Calculations on molybdenum substituting for niobium (Mo$_\text{Nb}$) in CaNb$_2$Ru$_3$ [P4/mmm, tetragonal] (1 in 8) with r2SCAN yield a substitution energy E$_{sub}$ of 1.44 eV.
Calculations on a neutral S-on-Se antisite (site 5 of 5) in Hf2TaSSe5 [P3m1] (36-atom cell, from the pure elements) with SevenNet-0 (machine-learned potential) (remark: doubtful: it includes the strain energy of another functional's geometry) yield a formation energy of -0.41 eV.
Calculations on RhAuCuZn [F$\bar{4}$3m, cubic] with HSE06 yield a N(E) within ~0.4 eV of E$_F$ of 0.178 states/eV per atom.
With HSE06, we obtain for a Fe$_3$Ni$_2$(100) slab [Pmna, orthorhombic] (6.0 Å film) a calculated band gap of 0.00 eV.
Calculations on barium substituting for magnesium (Ba$_\text{Mg}$) in magnesium selenate (MgSeO$_4$) [Pnma, orthorhombic] (1 in 8) with DSH yield a calculated widest band gap in the vicinity of the Fermi level of 8.279 eV and a calculated occupied-unoccupied gap of 8.279 eV.
With mBEEF, we obtain for a neutral rhodium vacancy (V$_\text{Rh}$) in LaRhPdGa$_2$ [P4/nmm, tetragonal] (30-atom cell) a N(E) within ~0.4 eV of E$_F$ of 0.535 states/eV per atom.
With HISS, we obtain for NbMo3Se4Te4 [P3m1] a N(E) within ~0.4 eV of E$_F$ of 0.244 states/eV per atom.
Calculations on zinc substituting for aluminum (Zn$_\text{Al}$) (next to 2 Al, 4 B and 8 Fe) in Fe$_4$Al$_3$B$_2$ [P4/mmm, tetragonal] (1 in 12) with HSEsol yield a N(E) within ~0.4 eV of E$_F$ of 0.220 states/eV per atom.
Calculations on cesium substituting for rubidium (Cs$_\text{Rb}$) in RbCaH$_2$F [P4/mmm, tetragonal] (1 in 6) with DD-r2SCANH yield a calculated widest band gap in the vicinity of the Fermi level of 5.943 eV and a calculated occupied-unoccupied gap of 5.943 eV.
Calculations on a Hf$_5$TaRu$_6$(001) slab [Immm, orthorhombic] (20.3 Å film) with r2SCAN+SOC yield a N(E) within ~0.2 eV of E$_F$ of 0.435 states/eV per atom.
With r2SCAN, we obtain for neutral antisite cobalt on the hafnium sublattice (Co$_\text{Hf}$) in HfCo$_5$ [F$\bar{4}$3m, cubic] (24-atom cell, Co-rich) a formation energy of 1.14 eV.
Calculations on In$_3$GaSe$_4$Te$_4$ [P1, triclinic] with r2SCAN yield a calculated band gap of 0.93 eV.
Calculations on iron substituting for gallium (Fe$_\text{Ga}$) in B2 CoGa [Pm$\bar{3}$m, cubic] (1 in 16) with BEEF-vdW (remark: doubtful: it includes the strain energy of another functional's geometry) yield a substitution energy E$_{sub}$ of 0.34 eV.
With PBEsol, we obtain for ordered Hf$_{0.8}$Ti$_{0.2}$N [I4/m, tetragonal] a lowest zone-centre optic mode frequency (negative when imaginary) of 127.4 cm-1.
Calculations on sulfur substituting for oxygen (S$_\text{O}$) (site 1 of 3) in Sr$_2$Zr$_3$O$_8$ [C2/m, monoclinic] (1 in 16) with WC (remark: doubtful: it includes the strain energy of another functional's geometry) yield a substitution energy E$_{sub}$ of 2.86 eV.
Calculations on the (100) surface of NbCoP [Pnma] (9.1 Å film) with PBEsol yield a specific surface energy of 3.04 J/m^2.